Task: estimate the r2SCAN+rVV10 result for PaIBr2 (#44).
Answer: atomic volume 36.3 Å³/atom

Q: What does r2SCAN+U give for NiPdO3 (R-3)?
A: The atomic volume is 10.3 Å³/atom.

Task: estimate the r²SCAN result for GaZn2CuLa (#44).
Answer: atomic volume 18.9 Å³/atom

Q: What does r²SCAN give for NpAg2K2S4 (#12)?
A: The atomic volume is 24.4 Å³/atom.

Task: estimate the r2SCAN+U+rVV10 result for MoTl3Br7 (#8).
Answer: atomic volume 31.4 Å³/atom

Q: What does r²SCAN give for InCuNi4 (#216)?
A: The atomic volume is 12.4 Å³/atom.

Q: What does r2SCAN+U give for CeCo2CmO6 (#4)?
A: The atomic volume is 11.7 Å³/atom.

Task: estimate the r²SCAN result for InPd2Mg (#123).
Answer: atomic volume 16.6 Å³/atom

Task: estimate the r²SCAN result for Rh2Ni3W (#65).
Answer: atomic volume 12.4 Å³/atom

Task: estimate the r2SCAN+rVV10 result for Ta6SrCs2Cl18 (#148).
Answer: atomic volume 24.9 Å³/atom

Task: estimate the r²SCAN result for L12 Al3Pu.
Answer: atomic volume 19.3 Å³/atom

Q: What does r²SCAN give for AlBiS2 (#15)?
A: The atomic volume is 22.0 Å³/atom.

Q: What does r²SCAN give for Ni2YCa (#38)?
A: The atomic volume is 20.8 Å³/atom.

Q: What does r2SCAN+rVV10 give for NbRbBr3Cl3 (#160)?
A: The atomic volume is 33.0 Å³/atom.

Q: What does r²SCAN give for CuCeOSe (#129)?
A: The atomic volume is 17.7 Å³/atom.

Q: What does r2SCAN+U give for CaMnB2O6 (#148)?
A: The atomic volume is 10.1 Å³/atom.

Task: estimate the r²SCAN result for InAuRhMg (#99).
Answer: atomic volume 17.0 Å³/atom

Q: What does r2SCAN+rVV10 give for Ce2TlRb3Se6 (#12)?
A: The atomic volume is 32.6 Å³/atom.

Q: What does r²SCAN give for ZnNi2Si (#123)?
A: The atomic volume is 11.3 Å³/atom.

Task: estimate the r2SCAN+rVV10 result for InScO2Cl2 (#25).
Answer: atomic volume 18.9 Å³/atom

Task: estimate the r²SCAN result for MgYLa (#12).
Answer: atomic volume 31.6 Å³/atom

Task: estimate the r²SCAN result for NaTaF6 (sodium hexafluorotantalate) (#225).
Answer: atomic volume 18.2 Å³/atom

Q: What does r²SCAN give for RuPdTe4 (#14)?
A: The atomic volume is 23.6 Å³/atom.

Task: estimate the r²SCAN result for Ba2Pd5Zn12 (R-3m).
Answer: atomic volume 17.8 Å³/atom